Calculated properties

Crystal & Symmetry & Functional & Remark & Result \\
\hline
NaBiHgF$_6$ & P3 & HSE06 hybrid DFT & - & calculated smallest valence-to-conduction band separation at the same k-point 5.34 eV; calculated band gap in the presence of spin-orbit coupling 4.59 eV; calculated direct band gap with SOC 5.05 eV \\
PrSc(BO$_3$)$_2$ & R$\bar{3}$ & HSE06 hybrid DFT & 4f levels left out & calculated smallest valence-to-conduction band separation at the same k-point 6.42 eV \\
CsNpGeI6 & C2 & r2SCAN+U & - & calculated smallest valence-to-conduction band separation at the same k-point 2.65 eV; calculated band gap in the presence of spin-orbit coupling 2.44 eV \\
C$_{18}$S$_2$F$_{10}$ & P$\bar{1}$ & HSE06 hybrid DFT & - & calculated smallest valence-to-conduction band separation at the same k-point 2.89 eV; calculated band gap in the presence of spin-orbit coupling 2.88 eV \\
VI$_2$Br & C2/m & HSE06 hybrid DFT & - & calculated smallest valence-to-conduction band separation at the same k-point 1.45 eV; calculated band gap in the presence of spin-orbit coupling 1.33 eV \\
BaCaTi2O6 & Amm2 & HSE06 hybrid DFT & - & calculated smallest valence-to-conduction band separation at the same k-point 4.41 eV; calculated band gap in the presence of spin-orbit coupling 3.66 eV \\
K$_4$V(CN)$_6$ & P2$_1$/c & HSE06 hybrid DFT & - & calculated smallest valence-to-conduction band separation at the same k-point 2.96 eV \\
La$_2$IrO$_6$ & P2$_1$/c & r2SCAN meta-GGA & - & calculated smallest valence-to-conduction band separation at the same k-point 0.85 eV; calculated band gap in the presence of spin-orbit coupling 0.72 eV \\
ULi$_2$Se$_3$ & Cmmm & HSE06 hybrid DFT & - & calculated smallest valence-to-conduction band separation at the same k-point 2.48 eV \\
CH$_3$NdO$_7$S & P4$_3$ & HSE06 hybrid DFT & 4f levels left out & calculated smallest valence-to-conduction band separation at the same k-point 6.45 eV \\
C18H8B2N4O4 & P-1 & HSE06 hybrid DFT & - & calculated smallest valence-to-conduction band separation at the same k-point 1.44 eV; calculated band gap in the presence of spin-orbit coupling 1.08 eV \\
PdSiS$_3$ & C2/m & HSE06 hybrid DFT & - & calculated smallest valence-to-conduction band separation at the same k-point 2.63 eV; calculated band gap in the presence of spin-orbit coupling 2.32 eV \\
Na2LiHoCl6 & R3 & HSE06 hybrid DFT & 4f levels left out & calculated smallest valence-to-conduction band separation at the same k-point 6.96 eV \\
BaLaBi$_2$S$_6$ & P2$_1$/c & HSE06 hybrid DFT & - & calculated smallest valence-to-conduction band separation at the same k-point 1.92 eV; calculated band gap in the presence of spin-orbit coupling 1.01 eV; calculated direct band gap with SOC 1.55 eV \\
K$_3$PO$_3$Se & P2$_1$/m & HSE06 hybrid DFT & - & calculated smallest valence-to-conduction band separation at the same k-point 4.52 eV; calculated band gap in the presence of spin-orbit coupling 4.47 eV \\
ZnIrTeO$_6$ & P$\bar{3}$1c & HSE06 hybrid DFT & - & calculated smallest valence-to-conduction band separation at the same k-point 1.42 eV \\
SrTa$_4$S$_8$ & C2/m & HSE06 hybrid DFT & - & calculated smallest valence-to-conduction band separation at the same k-point 0.28 eV \\
C$_{19}$H$_{12}$BrN$_3$O$_2$ & P$\bar{1}$ & HSE06 hybrid DFT & - & calculated smallest valence-to-conduction band separation at the same k-point 2.19 eV; calculated band gap in the presence of spin-orbit coupling 2.19 eV \\
C$_7$H$_8$Cl$_3$N$_4$ORe & P$\bar{1}$ & HSE06 hybrid DFT & - & calculated smallest valence-to-conduction band separation at the same k-point 2.59 eV; calculated band gap in the presence of spin-orbit coupling 2.52 eV; calculated direct band gap with SOC 2.57 eV \\
Na$_3$PtSc$_3$O$_8$ & R$\bar{3}$m & HSE06 hybrid DFT & - & calculated smallest valence-to-conduction band separation at the same k-point 3.81 eV; calculated band gap in the presence of spin-orbit coupling 3.73 eV; calculated direct band gap with SOC 3.73 eV \\
monoclinic Na₃AsBr₆ & P2₁/c & HSE06 hybrid DFT & - & calculated smallest valence-to-conduction band separation at the same k-point 3.85 eV; calculated band gap in the presence of spin-orbit coupling 3.66 eV \\
YPuCl$_6$ & C2 & r2SCAN+rVV10 & - & calculated smallest valence-to-conduction band separation at the same k-point 1.13 eV; calculated band gap in the presence of spin-orbit coupling 0.92 eV \\
Na2LiI3 & Immm & HSE06 hybrid DFT & - & calculated smallest valence-to-conduction band separation at the same k-point 4.88 eV; calculated band gap in the presence of spin-orbit coupling 4.51 eV; calculated direct band gap with SOC 4.51 eV \\
C$_{11}$H$_7$N & P2$_1$ & HSE06 hybrid DFT & - & calculated smallest valence-to-conduction band separation at the same k-point 3.43 eV; calculated band gap in the presence of spin-orbit coupling 3.34 eV \\
BiAlRhO$_6$ & P$\bar{3}$1c & HSE06 hybrid DFT & - & calculated smallest valence-to-conduction band separation at the same k-point 0.87 eV \\
Ga$_2$Te$_2$ICl & Cm & HSE06 hybrid DFT & - & calculated smallest valence-to-conduction band separation at the same k-point 1.85 eV; calculated band gap in the presence of spin-orbit coupling 1.31 eV; calculated direct band gap with SOC 1.72 eV \\
C$_{14}$H$_{14}$ClNO$_5$ & P2$_1$ & HSE06 hybrid DFT & - & calculated smallest valence-to-conduction band separation at the same k-point 3.06 eV; calculated band gap in the presence of spin-orbit coupling 3.06 eV \\
BaSeS$_3$ & Pnma & HSE06 hybrid DFT & - & calculated smallest valence-to-conduction band separation at the same k-point 2.43 eV; calculated band gap in the presence of spin-orbit coupling 2.30 eV \\
C$_{18}$H$_{28}$N$_4$O$_2$S$_2$Si & P$\bar{1}$ & HSE06 hybrid DFT & - & calculated smallest valence-to-conduction band separation at the same k-point 4.01 eV; calculated band gap in the presence of spin-orbit coupling 3.94 eV \\
Bi$_2$TeSCl$_2$ & P3m1 & HSE06 hybrid DFT & - & calculated smallest valence-to-conduction band separation at the same k-point 1.66 eV; calculated band gap in the presence of spin-orbit coupling 0.60 eV; calculated direct band gap with SOC 0.60 eV \\
Rb$_2$LiLuSb$_2$ & Ibam & HSE06 hybrid DFT & - & calculated smallest valence-to-conduction band separation at the same k-point 1.75 eV; calculated band gap in the presence of spin-orbit coupling 1.70 eV; calculated direct band gap with SOC 1.73 eV \\
Ca$_2$TaWO$_6$ & P2$_1$/m & HSE06 hybrid DFT & - & calculated smallest valence-to-conduction band separation at the same k-point 1.79 eV \\